DFT results

We ran ωB97M-V//PBE0-D3(BJ) on the gas-phase reaction SiMe3(NEt2) → SiMe3 + NEt2 (remark: not checked against measurements) and found that its BDE_298 is 399.6 kJ/mol, its Gibbs energy change on reaction at 298 K and 1 bar is 343 kJ/mol, its Gibbs energy change on reaction at 500 K and 1 bar is 304 kJ/mol and its Gibbs energy change on reaction at 700 K and 1 bar is 265 kJ/mol. We ran ωB97M(2)//PBE0-D3(BJ) on the gas-phase reaction Ti(nBu)(NMe2)3 → Ti(NMe2)3 + nBu and found that its BDE_298 is 267.0 kJ/mol. When the gas-phase reaction LiI → Li + I is calculated with PBE0-D3(BJ) (remark: not checked against measurements), the BDE_298 is 328.0 kJ/mol and the reaction entropy change at 298 K, 1 bar is 88 J/(mol K). We ran PBE0-D3(BJ) on the gas-phase reaction Ga(NMe2) → Ga + NMe2 (remark: not checked against measurements) and found that its BDE_298 is 292.7 kJ/mol and its reaction entropy change at 298 K, 1 bar is 132 J/(mol K).